According to WC, Cd3SSeTe(100) surface (Imm2) (6.5 Å film) has an ionization potential of 5.4 eV.
According to r²SCAN+D3(BJ)-ATM, YZnAsO(11-20) surface (R-3m) (9.8 Å film) has an ionization potential of 4.2 eV.
According to r²SCAN+D3(BJ), a 2D sheet of TiSn2S6 (R-3) (2 layers) (remark: doubtful: the cells may differ in a second way, such as a distortion that only some of them made, so their differences needn't come from the stated change) has an ionization potential of 7.1 eV.
At the r2SCAN level, Ca2AlGeAs(010) surface (P21/m) (8.5 Å film) shows an ionization potential of 3.7 eV.
At the r2SCAN level, SrYAuSe3(010) surface (P21/m) (8.2 Å film) shows an ionization potential of 5.9 eV.
According to rVV10, a 2D sheet of Pb3CdSSe3 (Imm2) (2 layers) (remark: doubtful) has an ionization potential of 4.8 eV.
At the HISS level, the (100) surface of ZnInNO (Pca21) (14.7 Å film) shows an ionization potential of 6.3 eV.
At the rMS-RPBEl level, FrAsSe3(100) surface (P21) (19.8 Å film) shows an ionization potential of 3.8 eV.
According to LDA, a slab model of the (110) surface of Cs2In2As2S (about 12 Å thick (on the ordered crystal's own axes)) has an ionization potential of 3.3 eV.
At the LDA level, MgAg2SiS4(100) surface (I-42m) (8.2 Å film) shows an ionization potential of 5.7 eV.
According to MVS, K2PbSSe(010) surface (P21/m) (8.6 Å film) has an ionization potential of 3.9 eV.
At the r2SCAN level, BaPdTe(110) surface (I41md) (11.4 Å film) shows an ionization potential of 3.4 eV.
According to TASK, the (101) surface of Ag2CdI4 (I-42m) (11.3 Å film) has an ionization potential of 6.4 eV.
When InP (F-43m) is measured, the ionisation energy is 5.85 eV. At the vdW-DF3-opt2 level, indium(III) phosphide(001) surface (P42/mnm) (18.7 Å film) shows an ionization potential of 5.3 eV.
According to r²SCAN+D3(BJ)-ATM, Cd2ZnSeTe2(100) surface (Cmc21) (6.6 Å film) has an ionization potential of 5.8 eV.
According to r2SCAN, a neutral oxygen vacancy in a sheet of SrO4Cl2 (28-atom cell) (remark: doubtful) has an ionization potential of 5.2 eV.
According to LDA, the (100) surface of MgZn5O6 (C2/m) (12.8 Å film) has an ionization potential of 5.5 eV.
At the LDA level, Ba4PI5(100) surface (C2/m) (10.1 Å film) shows an ionization potential of 4.9 eV.
According to HSE06@PBE, a 2D sheet of Ga2SeS (R3m) (2 layers) (remark: doubtful) has an ionization potential of 5.9 eV.
At the PBEsol level, NaLuSe2(11-20) surface (R-3m) (4.0 Å film) shows an ionization potential of 5.6 eV.